Simulation summary

1. substitutional Ni at the Ru site of the Σ5 (210)[001] symmetric tilt grain boundary in CsCl-type RuAl, Ru substitutional site, 1.6 Å off the boundary plane, 1 solute/1.19 nm²: r²SCAN (remark: not checked against measurements) segregation energy relative to a substitutional site in bulk RuAl (negative = favorable segregation) 0.25 eV
2. amorphous Zr2Al2O7, one Ar atom, at one cell's lowest site, centred 1.25 Å from the nearest atom of the undisturbed glass, closest contact Ar to Al 2.37 Å: rev-vdW-DF2 on r2SCAN+rVV10 geometries (remark: not checked against measurements; a learned potential made the glass; bonds of the glass change) E(host + dissolved gas) − E(host) − E(free gas) 3.13 eV
3. V_Ga near the Al₂SiO₅/GaN(0001) interface, GaN side of interface 1, the Ga-face (0001) of GaN facing Al₂SiO₅, 3.5 Å in, 4 N neighbours: HSE (remark: one site in one model; the defect moves or rebonds away from this site; includes a wider rearrangement of the stack; not converged with the cell's size; an unsure charge correction; this method missed its lab check) defect transition level above the valence band of GaN for charge +4 → +3, without lattice relaxation after the transition 1.73 eV, lattice relaxation energy following the vertical +4 → +3 transition 0.96 eV, defect transition level above the valence band of GaN for charge +3 → +4, without lattice relaxation after the transition -0.29 eV, lattice relaxation energy following the vertical +3 → +4 transition 1.05 eV, 1D configuration coordinate offset ΔQ, charge states +4/+3 1.8 amu^½ Å
4. hydroxylated wurtzite ZnO(0001), with 5.6 bridging OH per nm², surface O atom (bonded to Zn, and to Si of the adsorbate; accepting an H bond from O; 0.6 Å above the adsorbate-free surface's top heavy atom) beside reacted SiH2Cl2 (split into ClH2Si (on O) and Cl (on Zn)), coverage 0.92 per nm²: r2SCAN on r2SCAN+rVV10 geometries (remark: the slab has an unscreened polarization field; other products may be lower) Bader charge on O in the ground state -1.50 e, q_Bader(O) with the core hole (hole charge included) -0.87 e
5. SiCl₄ on Si-terminated tetragonal WSi₂(112) with 4.0 N(CH₃)₂ nm⁻² preadsorbed, periodic surface cell of 1.24 square nanometres: optB88-vdW//rev-vdW-DF2 (remark: the same calculation in rev-vdW-DF2 missed its lab check on clean surfaces) energy of adsorption (negative = exothermic) -0.52 eV, adsorption energy penalty vs. the clean surface (positive = weaker binding) 0.00 eV
6. In-Ga-Zn oxide (amorphous, 1:2:1 metal atomic ratio), Ga atom (bonded to 4 O at 1.82 to 1.85 Å) (the higher in coupling of 2 such), pristine structure from quench run 6: r2SCAN with semicore states (remark: such values missed their lab check; a learned potential made the glass) ⁷¹Ga NMR quadrupolar coupling parameter C_Q 19.9 MHz
7. the gas-phase ligand exchange Si(CH2CH3)(CH3)3 + Zn(C2H5)2 → Si(CH2CH3)2(CH3)2 + Zn(C2H5)(CH3): PW6B95-D3(BJ)//ωB97X-D3(BJ) (remark: not checked against measurements) enthalpy change from reactants to products at 298 K -9.9 kJ mol⁻¹
8. Si-O bond of Si(OH)₃-OB(OH)₂ (model cluster of borosilicate glass) cleaved in water by HF with added HCl, reactants plus 3 explicit H2O, preformed etchant complex conc. 1 M, associative mechanism: r2SCAN-D4/SMD//B3LYP-D4 (remark: this method missed its lab check) G_rel of the reactant complex (RC) at 25 °C, with the infinitely separated reactants set to zero 13.3 kJ mol⁻¹, first transition-state free energy with respect to infinitely separated reactants (silicon–fluorine bond formation and hydrogen transfer, 25 °C) 47.2 kJ mol⁻¹, ΔG for forming the first intermediate, an adduct, from the separate reactants at 25 °C 19.6 kJ mol⁻¹, relative free energy of the second transition structure (H transfer) at 25 °C, with the sum of the isolated reactants set to zero 26.5 kJ mol⁻¹, free energy of intermediate 2 (an adduct) with respect to the isolated reactants at 25 °C 22.1 kJ mol⁻¹, Gibbs free energy of TS3 (Si-O bond cleavage) relative to the separated reactants at 25 °C 25.3 kJ mol⁻¹